{"formula": "oxidative addition reaction Rh(CH2CHCH2)(CO)2 + HF → RhH(CH2CHCH2)F(CO)2 in the gas phase", "xc": "ωB97X-D3(BJ)", "remark": "the path may end in a higher isomer of the product", "F-H distance (broken bond, in the product) [Å]": 3.62, "F-H Mayer bond order (broken bond, in the product)": 0.05, "Rh-F distance (new bond in the product) [Å]": 2.07, "Rh-F Mayer bond order (new bond in the product)": 0.63, "Rh-H distance (new bond in the product) [Å]": 1.55, "Rh-H Mayer bond order (new bond in the product)": 0.85}
{"formula": "HF oxidative addition to [Ru(dmbd)(CO)2] forming [RuH(dmbd)F(CO)2] in the gas phase", "case": "dmbd: 2,3-dimethylbutadiene", "xc": "ωB97X-D3(BJ)", "F-H distance (broken bond, in the product) [Å]": 2.48, "F-H Mayer bond order (broken bond, in the product)": 0.00, "Ru-F distance (new bond in the product) [Å]": 2.05, "Ru-F Mayer bond order (new bond in the product)": 0.53, "Ru-H distance (new bond in the product) [Å]": 1.57, "Ru-H Mayer bond order (new bond in the product)": 0.89}